r²SCAN+rVV10 run on rhombohedral Bi3Se4(0001)/chalcopyrite silver gallium telluride (101) junction (remark: this method failed a lab check: work of separation) finished: work of separation = 0.23 J m-2
r²SCAN+rVV10 run on gold(111) on a molybdenum monoboride (110) substrate finished: work of separation = 2.77 J m-2, interfacial separation = 1.85 Å
r²SCAN+rVV10 run on I4/m Nb4N5(001) on P4/nmm BaHI(001) (remark: this method failed a lab check: work of separation) finished: work of separation = 0.39 J m-2
r²SCAN+rVV10 run on cubic FeNi3(100)/cubic tantalum nitride (100) junction finished: work of separation = 3.19 J m-2, shortest interfacial contact distance = 2.18 Å, interfacial contact potential = 1.66 eV